Simulation summary

CCSD(T) embedded in RPA+ gives H<sub>i</sub> diffusion in Al<sub>2</sub>O<sub>3</sub> (θ-phase, charge state -1) (remark: this method missed its lab check) a migration barrier along [0 1 0] of 1.37 eV.
r²SCAN gives Br<sub>i</sub> diffusion in SiC [F-43m] (3C, charge state +1) (remark: r2SCAN's barrier changed by -0.31 eV from the smaller supercell to the larger, so it may not be converged in the cell's size; In r2SCAN a form with the displaced host atom further from the guest, or the host further rearranged, lies up to 0.4 eV below the lowest compact form) an E<sub>m</sub> (3D) of 1.43 eV.
r²SCAN predicts that aluminum-vacancy-assisted migration of aluminum-site boron in AlN [P6<sub>3</sub>mc] (wurtzite, charge state -3) has a migration barrier within the (0 0 1) plane of 1.95 eV, a maximum saddle-point energy of jumps in which the solute moves of 1.54 eV and an E<sub>m</sub> (3D, upper bound) of 2.23 eV.
HSE predicts that gallium-vacancy-assisted migration of gallium-site silicon in GaP (zinc-blende, charge state -2) (remark: this method missed its lab check) has an E<sub>m</sub> (3D) of 2.65 eV.